{"compound": "Al₀.₅Si₀.₂₄Zr₀.₁₄Hf₀.₁₂O₁.₅₂₄N₀.₁₅₁ glass", "method": "r2SCAN+rVV10", "remark": "a learned potential made the glass; this method failed its lab check; its conductivities tend to be low", "thermal conductivity (Allen-Feldman, 100 K) [W/m·K]": 0.410, "thermal conductivity (Allen-Feldman, 150 K) [W/m·K]": 0.603, "thermal conductivity (Allen-Feldman, 200 K) [W/m·K]": 0.749, "thermal conductivity (Allen-Feldman, 250 K) [W/m·K]": 0.857, "thermal conductivity (Allen-Feldman, 400 K) [W/m·K]": 1.04, "thermal conductivity (Allen-Feldman, 500 K) [W/m·K]": 1.10}
{"compound": "amorphous Sc2O3", "method": "hybrid DFT (HSE06)", "remark": "a learned potential made the glass", "calculated band gap including tail states [eV]": 5.48}
{"compound": "non-crystalline ZrO2-Nb2O5 (molar ratio 96.9:3.1)", "method": "r2SCAN with HSE06's shift", "remark": "a learned potential made the glass", "calculated Tauc gap [eV]": 4.700, "n at 633 nm": 2.204}
{"compound": "non-crystalline Al2O3-ZrO2-HfO2 (molar ratio 43.9:44.6:11.5)", "method": "r2SCAN+rVV10", "remark": "a learned potential made the glass; this method failed its lab check; its conductivities tend to be low", "thermal conductivity (Allen-Feldman, 100 K) [W/m·K]": 0.446, "thermal conductivity (Allen-Feldman, 150 K) [W/m·K]": 0.682, "thermal conductivity (Allen-Feldman, 200 K) [W/m·K]": 0.866, "thermal conductivity (Allen-Feldman, 250 K) [W/m·K]": 1.00, "thermal conductivity (Allen-Feldman, 400 K) [W/m·K]": 1.23, "thermal conductivity (Allen-Feldman, 500 K) [W/m·K]": 1.30}
{"compound": "non-crystalline In2O3-ZnO-SnO2-HfO2 (molar ratio 34.2:29.5:24.2:12.1)", "method": "DFT (r2SCAN)", "remark": "a learned potential made the glass", "dielectric constant κ (static)": 16.721}
{"compound": "a-Ni50W24Ir14B12", "method": "DFT (r2SCAN)", "remark": "a learned potential made the glass", "ρ [g/cc]": 14.1}
{"compound": "non-crystalline In2O3-SiO2 (molar ratio 66.7:33.3)", "method": "r2SCAN+rVV10", "remark": "a learned potential made the glass", "ρ [g/cc]": 5.97}
{"compound": "amorphous La50Al40Hf10 oxynitride with 31% N", "method": "r2SCAN+rVV10", "remark": "a learned potential made the glass", "average Born effective charge of Al [e]": 2.57, "average Born effective charge of Hf [e]": 4.13, "average Born effective charge of La [e]": 4.03, "average Born effective charge of N [e]": -2.86, "average Born effective charge of O [e]": -2.45}